compound & system & functional & remark & result \\
\hline
OH-terminated m-HfO2(-111) (terminal OH: 2.3 nm⁻², bridging OH: 2.3 nm⁻²) & Cl atom (in ClHHfO; bonded to Hf) of the adsorbed product of the step (O)2HfCl2* + H2O → (O)2HfCl(OH)* + HCl (earlier: HfCl4 binds at O-H and loses Cl as HCl, then the grafted group loses Cl as HCl to another O-H), θ = 0.76 nm⁻² & r2SCAN ΔSCF on r2SCAN+rVV10 geometries & its lab check passed, but had no case like this; the product may have lower forms & core-level Cl 2p3/2 binding energy (from the vacuum level of the adsorbate-free surface, calibrated to one measured line) 204.32 eV \\
O/TiN(111) (1 ML in bulk-continuation N sites, 1/3 of the O present as OH) & Cl atom (bonded to Mo, and to Ti of the surface; accepting an H bond from O; one of 2 alike) of intact adsorbed MoCl5, θ = 1.08 nm⁻² & PBEsol ΔSCF on r2SCAN+rVV10 geometries & its lab check passed, but had no case like this; an idealized termination; may be in another magnetic state; a bond of the surface opens & core-level Cl 2p3/2 binding energy (from the Fermi level, calibrated to one measured line) 197.98 eV \\
Ru(0001)-p(2×2)-O (θ = 1/4, hcp sites) & Cl atom (bonded to 3 Ru of the surface) of reacted ClF3 (split into Cl (on Ru) and 3 × F (on Ru)), θ = 0.99 nm⁻² & PBEsol ΔSCF on r2SCAN+rVV10 geometries & its lab check passed, but had no case like this; other products may be lower & core-level Cl 2p3/2 binding energy (from the Fermi level, calibrated to one measured line) 198.70 eV \\
dried a-SiO2 with strained, exposed Si atoms and 1.4 free OH groups per nm² & Cl atom (bonded to Si of the surface) of reacted SiCl4 (split into Cl3Si (on O) and Cl (on Si)), θ = 0.69 nm⁻² & PBEsol ΔSCF on r2SCAN+rVV10 geometries & its lab check passed, but had no case like this; one small patch, and a learned potential made the glass; the surface is metastable, as it has a lower form; other products may be lower & core-level Cl 2p3/2 binding energy (from the vacuum level of the adsorbate-free surface, calibrated to one measured line) 205.95 eV \\
AlN(0001), with NH2 on three in four of the top Al atoms and NH3 on the rest & Cl atom (in Cl3Si; bonded to Si; one of 3 alike) of reacted SiCl4 (split into Cl3H2NSi (with NH2 from the slab, with no bond to the surface) and Cl (on Al)), coverage 1.00 per nm² & HSE06 ΔSCF on r2SCAN+rVV10 geometries & its lab check passed, but had no case like this; the slab has an unscreened polarization field; the slab's own field lowers the top's lines by roughly 0.55 eV against the substrate's; other products may be lower & core-level Cl 2p3/2 binding energy (from the vacuum level of the adsorbate-free surface, calibrated to one measured line) 204.74 eV \\
p(2×2) asymmetric-dimer reconstruction of clean Si(100) & Cl atom (bonded to Si of the surface) of reacted SiH2Cl2 (split into ClH2Si (on Si) and Cl (on Si)), θ = 0.85 nm⁻² & PBEsol ΔSCF on r2SCAN+rVV10 geometries & its lab check passed, but had no case like this; other products may be lower & core-level Cl 2p3/2 binding energy (from the vacuum level of the adsorbate-free surface, calibrated to one measured line) 203.99 eV \\
bare Mo(110) & Cl atom (bonded to Mo, and to 3 Mo of the surface) of intact adsorbed MoO2Cl2, coverage 0.89 per nm² & RPBE ΔSCF on r2SCAN+rVV10 geometries & its lab check passed, but had no case like this; partly dissociated, with a bond stretched by over 18%; at best metastable, as a reacted form is lower & core-level Cl 2p3/2 binding energy (from the Fermi level, calibrated to one measured line) 199.51 eV \\
amorphous Al2O3 surface at a coverage of 7.2 OH per nm² & Cl atom (bonded to In; Cl-In 2.45 Å) of intact adsorbed InCl3, θ = 0.90 nm⁻² & r2SCAN ΔSCF on r2SCAN+rVV10 geometries & its lab check passed, but had no case like this; one small patch, and a learned potential made the glass; the surface is metastable, as it has a lower form; a bond of the surface opens & core-level Cl 2p3/2 binding energy (from the vacuum level of the adsorbate-free surface, calibrated to one measured line) 203.30 eV \\
pristine Ir(111) & Cl atom (in Cl3Si; bonded to Si, and to Ir of the surface) of reacted Si2Cl6 (split into Cl2Si (on Ir), Cl3Si (on Ir) and Cl (on Ir)), θ = 0.98 nm⁻² & RPBE ΔSCF on r2SCAN+rVV10 geometries & its lab check passed, but had no case like this; other products may be lower & core-level Cl 2p3/2 binding energy (from the Fermi level, calibrated to one measured line) 198.84 eV \\
pristine Cu(111) & Cl atom (in ClH2Si; bonded to Si) of the adsorbed product of the step SiH2Cl2 → SiH2Cl* + Cl*, θ = 1.14 nm⁻² & r2SCAN ΔSCF on r2SCAN+rVV10 geometries & its lab check passed, but had no case like this; the product may have lower forms & core-level Cl 2p3/2 binding energy (from the Fermi level, calibrated to one measured line) 198.87 eV \\
bare amorphous InGaZnO4 & Cl atom (bonded to Ti, and to Ga of the surface) of intact adsorbed TiCl4, coverage 0.86 per nm² & HSE06 ΔSCF on r2SCAN+rVV10 geometries & its lab check passed, but had no case like this; one small patch, and a learned potential made the glass & core-level Cl 2p3/2 binding energy (from the vacuum level of the adsorbate-free surface, calibrated to one measured line) 204.82 eV \\
p(2×2) asymmetric-dimer reconstruction of clean Ge(100) & Cl atom (bonded to Ge of the surface) of the adsorbed product of the step HfCl4 → HfCl3* + Cl*, θ = 0.78 nm⁻² & r2SCAN ΔSCF on r2SCAN+rVV10 geometries & its lab check passed, but had no case like this; the product may have lower forms & core-level Cl 2p3/2 binding energy (from the vacuum level of the adsorbate-free surface, calibrated to one measured line) 202.93 eV \\
pristine Al(111) & Cl atom (in Cl4Mo; bonded to Mo; one of 2 alike) of the adsorbed product of the step MoCl5 → MoCl4* + Cl*, θ = 0.91 nm⁻² & r2SCAN ΔSCF on r2SCAN+rVV10 geometries & its lab check passed, but had no case like this; the product may have lower forms & core-level Cl 2p3/2 binding energy (from the Fermi level, calibrated to one measured line) 198.04 eV \\
clean MgO(100) & Cl atom (bonded to Si, and to Mg of the surface) of intact adsorbed SiMe3Cl, θ = 0.71 nm⁻² & PBEsol ΔSCF on r2SCAN+rVV10 geometries & its lab check passed, but had no case like this; at best metastable, as a reacted form is lower & core-level Cl 2p3/2 binding energy (from the vacuum level of the adsorbate-free surface, calibrated to one measured line) 204.81 eV \\
pristine Co(0001) & Cl atom (bonded to 3 Co of the surface; one of 2 alike) of reacted MoOCl4 (split into Cl2MoO (on Co) and 2 × Cl (on Co)), θ = 1.19 nm⁻² & r2SCAN ΔSCF on r2SCAN+rVV10 geometries & its lab check passed, but had no case like this; other products may be lower & core-level Cl 2p3/2 binding energy (from the Fermi level, calibrated to one measured line) 198.59 eV \\
pristine W(110) & Cl atom (bonded to Hf) of intact adsorbed HfCl4, θ = 0.88 nm⁻² & r2SCAN ΔSCF on r2SCAN+rVV10 geometries & its lab check passed, but had no case like this; a charge-transfer final state, so the main line may lie higher & core-level Cl 2p3/2 binding energy (from the Fermi level, calibrated to one measured line) 198.23 eV \\
pristine Rh(111) & Cl atom (in Cl4Mo; bonded to Mo, and to Rh of the surface; one of 2 alike) of the adsorbed product of the step MoCl5 → MoCl4* + Cl*, θ = 1.01 nm⁻² & PBEsol ΔSCF on r2SCAN+rVV10 geometries & its lab check passed, but had no case like this; the product may have lower forms & core-level Cl 2p3/2 binding energy (from the Fermi level, calibrated to one measured line) 198.49 eV \\
bare β-Si3N4(0001) & Cl atom (bonded to Al, and to Si of the surface) of intact adsorbed AlMe2Cl, coverage 0.67 per nm² & r2SCAN ΔSCF on r2SCAN+rVV10 geometries & its lab check passed, but had no case like this; the surface is metastable, as it has a lower form; at best metastable, as a reacted form is lower & core-level Cl 2p3/2 binding energy (from the vacuum level of the adsorbate-free surface, calibrated to one measured line) 206.47 eV \\
clean CoSi2(111) surface with Si–Co–Si trilayer termination & Cl atom (in Cl3Ge; bonded to Ge; one of 2 alike) of reacted GeCl4 (split into Cl3Ge (on Co and Si) and Cl (on Co and Si)), θ = 0.91 nm⁻² & r2SCAN ΔSCF on r2SCAN+rVV10 geometries & its lab check passed, but had no case like this; other products may be lower & core-level Cl 2p3/2 binding energy (from the Fermi level, calibrated to one measured line) 198.48 eV \\
clean RuAl(110) & Cl atom (in Cl2Si; bonded to Si; one of 2 alike) of reacted Si2Cl6 (split into Cl3Si2 (on Ru) and 3 × Cl (on Al and Ru)), θ = 1.00 nm⁻² & r2SCAN ΔSCF on r2SCAN+rVV10 geometries & its lab check passed, but had no case like this; other products may be lower & core-level Cl 2p3/2 binding energy (from the Fermi level, calibrated to one measured line) 198.73 eV \\
Si0.5Ge0.5(100)-2×1 with 1 ML of H (one on every dimer atom) & Cl atom (bonded to Si of the surface) of reacted GeCl4 (split into Cl3Ge (on Ge) and Cl (on Si)), θ = 0.82 nm⁻² & PBEsol ΔSCF on r2SCAN+rVV10 geometries & its lab check passed, but had no case like this; one random arrangement of the alloy; other products may be lower & core-level Cl 2p3/2 binding energy (from the vacuum level of the adsorbate-free surface, calibrated to one measured line) 203.77 eV \\